Simulation summary

| Crystal | Space group | Case | Method | Remark | Result |
|---|---|---|---|---|---|
| InGaAsSb | Pmm2 | neutral As self-interstitial, 32-atom supercell | HSE06 | doubtful | net spin magnetisation per cell 1 Bohr magnetons |
| ordered Mg0.5Zn0.5O | P3m1 | neutral Zn vacancy, 36-atom supercell | LDA | - | net spin magnetisation per cell 2 Bohr magnetons; maximum local spin moment 0.332 Bohr magnetons |
| ordered Mg0.125Zn0.875O | P3m1 | substitutional N on the O site (site 8 of 8), dopant: N, 12.5% | PBEsol | doubtful | net spin magnetisation per cell 0.271 Bohr magnetons; maximum local spin moment 0.125 Bohr magnetons |
| calcium zinc oxide CaZn3O4 | R3m | substitutional F on the O site (site 2 of 4), dopant: F, 25% | r2SCAN+D4 | doubtful | net spin magnetisation per cell 0.186 Bohr magnetons; maximum local spin moment 0.031 Bohr magnetons |